First-principles data

Sr₄O₃ (R3̄m, no. 166), at p = 4 GPa by DFT-LDA -> theoretical band gap 0.00 eV